First-principles data

melt-quenched amorphous InGaZnO4 (quench rate 270 K/ps), O atom (bonded to 2 In and 1 Ga; 3.28 Å from the defect) at an O vacancy (charge +2; the missing O was bonded to 1 In, 1 Ga and 1 Zn; nearest metals In at 1.9 Å, Zn at 2.0 Å, Ga at 2.5 Å, Ga at 3.1 Å and Ga at 3.3 Å) by HSE06 on r2SCAN geometries (remark: such values missed their lab check; a learned potential made the glass) -> quadrupole coupling C_Q of ¹⁷O -4.95 MHz
hydroxylated (101) face of α-cristobalite SiO2 with 4.9 OH nm⁻² present as single silanols, band of the Si-O stretch of OH bonded to Hf and Si (mixed with the motion of the slab's own bonds; one mode per cell) at the reacting site after the step O-H* + Hf(OMe)4 → O-Hf(OMe)3* + MeOH, cell covering 1.6 square nanometres by rev-vdW-DF2 (remark: such values missed their lab check in r2SCAN+rVV10; the product may have lower forms) -> harmonic wavenumber 822 cm-1
freestanding nanosheet of polar Pmn2_1-phase HfO2 with (011) faces and 5 cation layers, indexed on a 3.4 × 5.1 × 3.8 Å cell, in-plane lattice relaxed, with areas as cut, bare, faces named by its polarization as cut by r2SCAN+rVV10 (remark: not checked against measurements) -> energy of the crystal that it was cut from relative to the bulk monoclinic (P21/c) phase 109.9 meV per cation
β-Si3N4(0001), surface coverage 6.0 NH2 nm⁻² and 6.0 NH nm⁻², reaction N-BCl2* + NH3 + NH3 → N-BCl(NH2)* + NH3·HCl (co-reactant's ligand exchange; following N-H* + BCl3 → N-BCl2* + HCl; the grafted B is bonded to one NH of the surface), cell cross-section 1.50 nm² parallel to the surface by rev-vdW-DF2//r2SCAN+rVV10 (remark: not checked against measurements) -> co-adsorption energy of both molecules before reaction (negative if bound) -1.25 eV, reaction energy (from the separated reactants to the adsorbed products, before desorption) -1.40 eV
bare Mo(110), reaction GaMe3 → GaMe2* + Me* (GaMe3 = trimethylgallium) at a full inhibitor layer of (dimethylamino)trimethylsilane (bound by SiMe3(NMe2) → SiC5H14N* + ½ H2; 2.0 per nm²), 1.54 nm² cell, gas at 10 Pa by transition-state theory on rev-vdW-DF2//r2SCAN+rVV10 (remark: not checked against measurements; from a constrained structure, not a true saddle; the inhibitors move aside, over an unknown barrier; the product can fall back, so it assumes a further step that takes 1 s; the top may be a constrained point on the way into the layer; with estimated vibrations) -> log10 of the net rate per site in s⁻¹, ignoring competing reactions (150 °C) 1.2, log10 of the net rate per site in s⁻¹, ignoring competing reactions (250 °C) 0.8, log10 of the net rate per site in s⁻¹, ignoring competing reactions (350 °C) -1.2
bare amorphous Al2O3 surface, reaction MoF6 → MoF5* + F*, cell footprint 1.11 nm² by rev-vdW-DF2//r2SCAN+rVV10 (remark: r2SCAN+rVV10 missed its lab check on barriers; a higher saddle may lie on the way; one patch of a glass that a learned potential made) -> transition-state energy (relative to the separated reactants) -2.07 eV
Al self-diffusion in bulk fcc Al by DFT (PBEsol) (remark: the same calculation in r2SCAN missed its lab check) -> activation energy including any defect formation 1.39 eV
Cl/Ru(0001) at a coverage of 1.3 atoms/nm², recoil ejection of Cl from the surface, 0.76 nm² slab at 0 K, outermost Cl launched along the outward normal, 3 bonds to substrate Ru by r2SCAN meta-GGA -> mean length of its Cl-Ru bonds to the surface (before the kick) 2.49 Å, Bader charge of the kicked Cl (before the kick) -0.47 e, mean Bader charge of the Ru bonded to it (before the kick) 0.07 e
bare copper(111), trimethylaluminium adsorbed on a full inhibitor layer of butanethiol (bound by BuSH → C4H9S* + ½ H2; 6.1 per nm²), cell footprint 1.48 nm² by r2SCAN+rVV10 (remark: not checked against measurements) -> molecular adsorption energy (negative if bound) -0.31 eV
InP, missing P atom (V_P), charge +2, spin 1/2, about C3v symmetry, nucleus: In with 4 P at 2.55 to 2.59 Å, 3.98 Å from the atom with the most spin, mean of 6 alike by HSE06 hybrid DFT (remark: this charge is never the stable one; the isotropic part lacks core polarization) -> principal ¹¹⁵In hyperfine value (smallest in size) 29.8 MHz, principal ¹¹⁵In hyperfine value (middle in size) 30.4 MHz, principal ¹¹⁵In hyperfine value (largest in size) 36.3 MHz
Ni_2 cluster on TiN(111) with O at 100% of the next-layer N sites, lowest-lying isomer found, unreacted with the support by RPBE (remark: the same calculation in r2SCAN+rVV10 missed its lab check; rests on an intact structure that is metastable against reacting with the surface; an idealized termination) -> binding energy per atom against isolated adatoms (positive if bound) -0.09 eV, energy to detach one atom as an isolated adatom -0.18 eV, energy per atom relative to the bulk metal 2.31 eV, binding energy per atom against free atoms (positive if bound) 1.82 eV
gaseous BH(NMe2), name: (dimethylamido)hydridoboron by ωB97M-V without VV10//ωB97X-D3(BJ) -> dipole moment 2.40 D